Relaxed structures from a DFT study of the aqueous equilibrium [Mn(H3SiO4)(H2O)5]⁺ ⇌ [Mn(H3SiO4)(OH)(H2O)4] + H⁺; ligand, in any protonation state: silicate

They can include metastable forms and fragments. Learned potentials proposed many of the starting structures.

A dissolved species (12 H, 1 Mn, 9 O and 1 Si atoms, sextet), relaxed in B3LYP-D4 in a continuum of water:
23
pbc="F F F"
Mn 0.74 -0.009 0.242
O -0.435 -0.375 -1.454
Si -1.95 -0.802 -1.245
O -2.729 -1.445 -2.558
O -2.763 0.6 -0.792
O -2.147 -1.949 -0.085
O -0.086 -1.508 1.435
O -0.778 1.659 0.829
O 1.882 1.602 -0.942
O 2.499 -1.329 -0.384
O 1.976 0.847 1.979
H 2.087 2.418 -0.458
H 3.333 -0.863 -0.554
H -0.288 -1.25 2.345
H 2.662 1.488 1.731
H -1.024 1.651 1.767
H -2.84 -0.869 -3.328
H -3.687 0.513 -0.514
H -1.397 -1.861 0.605
H 1.39 1.893 -1.726
H -1.605 1.437 0.34
H 2.438 0.179 2.512
H 2.724 -2.026 0.253

A dissolved species (10 H, 1 Mn, 8 O and 1 Si atoms, sextet), relaxed in B3LYP-D4 in a continuum of water:
20
pbc="F F F"
Mn 0.187 -0.578 0.783
O -1.351 0.527 -0.011
Si -1.02 1.488 -1.237
O 0.375 2.334 -1.003
O -0.864 0.508 -2.584
O -2.195 2.572 -1.658
O 0.147 -2.659 1.481
O 0.366 -1.621 -1.27
O -0.244 -0.091 2.941
O 1.753 0.709 0.571
H -0.517 0.903 -3.398
H -2.372 3.296 -1.04
H 0.482 -3.338 0.873
H 0.534 -2.865 2.348
H 0 -0.985 -1.928
H 1.27 -1.809 -1.565
H -0.646 -0.783 3.491
H 0.515 0.233 3.453
H 2.563 0.351 0.183
H 1.018 1.805 -0.428

A dissolved species (12 H, 1 Mn, 9 O and 1 Si atoms, sextet), relaxed in B3LYP-D4 in a continuum of water:
23
pbc="F F F"
Mn -0.762 0.025 -0.166
O 0.637 1.366 0.465
Si 2.123 0.88 0.849
O 2.843 0.552 -0.655
O 2.181 -0.395 1.813
O 3.066 2.143 1.425
O -1.769 1.488 -1.57
O -2.408 0.462 1.328
O 0.669 -0.612 -1.841
O -2.18 -1.477 -1.103
O -0.012 -1.533 1.253
H 3.693 0.09 -0.625
H 3.025 2.283 2.382
H -2.727 1.396 -1.694
H -1.629 2.425 -1.356
H -2.528 -0.212 2.016
H -3.297 0.625 0.975
H 1.555 -0.272 -1.557
H 0.781 -1.567 -1.961
H -2.519 -2.164 -0.507
H -1.826 -1.958 -1.868
H 0.922 -1.145 1.536
H 0.161 -2.401 0.859

A dissolved species (8 H, 1 Mn, 7 O and 1 Si atoms, sextet), relaxed in B3LYP-D4 in a continuum of water:
17
pbc="F F F"
Mn 0.628 1.196 -0.114
O -1.284 0.542 0.07
Si -1.539 -0.988 -0.305
O -0.81 -1.866 0.925
O -0.879 -1.406 -1.752
O -3.112 -1.461 -0.449
O 1.301 -0.158 1.486
O 1.125 0.362 -1.864
O 1.113 3.187 0.455
H 2.194 -0.533 1.422
H 2.043 0.087 -1.998
H 1.133 3.418 1.398
H -0.739 -2.826 0.819
H -3.671 -1.411 0.34
H 0.678 -0.924 1.452
H 1.886 3.622 0.057
H -0.068 -0.843 -1.942

A dissolved species with 12 outer waters (36 H, 1 Mn, 21 O and 1 Si atoms, sextet), relaxed in B3LYP-D4 in a continuum of water:
59
pbc="F F F"
Mn 0.226 0.026 -0.26
O -0.997 -0.266 -2.001
Si -2.548 -0.64 -1.833
O -3.31 -0.994 -3.244
O -3.259 0.714 -1.148
O -2.76 -1.935 -0.853
O -0.718 -1.596 0.718
O -1.233 1.548 0.534
O 1.282 1.787 -1.294
O 1.982 -1.266 -1.039
O 1.75 0.472 1.434
H 1.148 2.641 -0.805
H 2.83 -0.822 -0.85
H -0.877 -1.464 1.666
H 2.595 0.635 0.957
H -1.39 1.471 1.506
H -3.156 -0.327 -3.958
H -4.191 0.654 -0.892
H -2.028 -1.917 -0.144
H 0.894 1.903 -2.188
H -2.09 1.374 0.086
H 1.897 -0.35 1.963
H 1.927 -2.071 -0.462
O 1.068 2.764 2.687
H 1.724 3.054 3.338
H 1.413 1.912 2.312
O 1.184 -3.336 0.512
H 0.924 -3.943 -0.215
H 0.38 -2.717 0.617
O -3.153 2.316 5.081
H -2.454 2 4.459
H -2.679 2.52 5.901
O 0.99 4.02 0.214
H 1.749 4.617 0.134
H 1.038 3.667 1.135
O -1.282 1.419 3.27
H -0.462 1.963 3.253
H -0.978 0.501 3.469
O 0.488 -2.196 -3.196
H 1.288 -1.963 -2.684
H -0.155 -1.53 -2.834
O -0.516 -1.186 3.685
H 0.402 -1.486 3.495
H -0.79 -1.656 4.486
O -0.159 1.481 -3.74
H -0.486 0.771 -3.101
H 0.485 1.033 -4.309
O 0.139 -4.56 -1.795
H 0.607 -5.251 -2.287
H 0.223 -3.746 -2.354
O 1.994 -1.912 2.763
H 1.899 -2.599 2.068
H 2.77 -2.158 3.288
O 3.72 0.874 -0.458
H 3.014 1.361 -0.941
H 4.519 1.418 -0.508
O -2.64 1.008 -5.023
H -2.489 0.708 -5.932
H -1.748 1.256 -4.685
